* zinc-blende Si₀.₅Ge₀.₅, As–H defect pair (As_Si–Hᵢ), chemically ordered alloy: DFT-HSE06 (remark: As_Si–H_i can rearrange into a lower defect) total magnetic moment in charge state +2 0 μ_B
* anatase (titanium(IV) oxide), N–H defect pair (N_O–Hᵢ): DFT-HSE06 pair binding energy for E_F at the CBM (positive if bound) 0.54 eV, pair binding energy for neutral defects (positive if bound) 2.51 eV
* (101)-oriented BaZnPF surface in P4/nmm, no. 129, outermost layer Ba, subsurface ZnF: DFT-r2SCAN surface energy per unit area 0.7 J/m2
* weberite (Na₂MgAlF₇), interstitial Na (Naᵢ) diffusion, ion charge: 1, path: the easiest: HSE06 on a learned potential's paths barrier height for migration 0.16 eV